Crystal & Symmetry & System & Method & Remark & Surface energy [J/m2] & experiment \\
\hline
Cu$_2$Pt(010) surface & P2$_1$/m & 4.1 Å thick film & MEAM (force field) & - & 1.71 & - \\
NbTaP$_2$(010) surface & Pc & 9.4 Å thick film & PET-OMat-S (machine-learned potential) & - & 2.23 & - \\
Fe & Fm-3m & (001) surface, 8.5 Å film & DFT-PBEsol & doubtful & 3.87 & Fe (δ, Im-3m): mean surface energy 2.08 J/m² (at the melting point) \\
Nb$_3$TaC$_4$(11$\bar{2}$0) surface & R$\bar{3}$m & 4.7 Å thick film & DFT-PBEsol & - & 3.57 & - \\